First-principles data

DFT-r2SCAN gives Gd3ZnO [Pm-3m] a number of electrons in occupied 5d states per Gd atom of 2.2, an occupied Gd 5d band center relative to the Fermi level of -1.70 eV, a number of electrons in occupied 4f states per Gd atom of 7.0, an occupied Gd 4f band center relative to the Fermi level of -5.56 eV, a number of electrons in occupied 3d states per Zn atom of 9.9 and an occupied Zn 3d band center relative to the Fermi level of -6.63 eV.